Simulation summary

According to r2SCAN, the (C_Al + N_O) complex in alpha-alumina in R-3c, no. 167 (defect charge of -2) (remark: such values missed their lab check) has an O 1s binding energy shift relative to defect-free bulk in the initial-state approximation (single atom 2.5 Å from the defect centre) of -1.78 eV, an O 1s binding energy shift from the defect-free crystal in the initial-state approximation, for one atom 2.6 Å from the defect centre (lower value of 2 site types at this distance) of -2.03 eV, an O 1s BE(defective) − BE(pristine), initial state only, single atom, higher-valued of 2 kinds of site at 2.6 Å from the defect centre of -1.83 eV, an O 1s binding energy shift from the defect-free crystal in the initial-state approximation, for one atom 2.7 Å from the defect centre (lower value of 2 site types at this distance) of -2.14 eV, an O 1s BE(defective) − BE(pristine), initial state only, single atom, higher-valued of 2 kinds of site at 2.7 Å from the defect centre of -0.58 eV and an initial-state contribution to the O 1s XPS binding-energy shift from the pristine crystal, averaged over 2 atoms 2.8 Å from the defect centre of -0.60 eV. According to r2SCAN, the (C_O + F_O) complex in baddeleyite-type hafnium oxide (charge state -1, at two O sites coordinated by 4 Hf at 2.14–2.25 Å and 3 Hf at 2.04–2.14 Å, respectively) (remark: such values missed their lab check) has an O 1s binding energy shift from the defect-free crystal in the initial-state approximation, for one atom 2.7 Å from the defect centre (lower value of 2 site types at this distance) of -0.35 eV, an O 1s BE(defective) − BE(pristine), initial state only, single atom, higher-valued of 2 kinds of site at 2.7 Å from the defect centre of -0.27 eV, an O 1s binding energy shift relative to defect-free bulk in the initial-state approximation (single atom 2.9 Å from the defect centre) of -0.34 eV, an O 1s binding energy shift relative to defect-free bulk in the initial-state approximation (single atom 3.0 Å from the defect centre) of -0.35 eV, an initial-state O 1s core-level binding energy shift relative to the pristine crystal, averaged over 2 atoms at 3.1 Å from the defect center (lower value of 2 inequivalent site types at that distance) of -0.26 eV and an O 1s BE(defective) − BE(pristine), initial state only, single atom, higher-valued of 2 kinds of site at 3.1 Å from the defect centre of -0.19 eV.